Al4AsP3 (space group P-4m2), uniaxial [100] strain of +1.6% | PBEsol (remark: without LO-TO splitting) | top zone-centre optical mode 451 cm^-1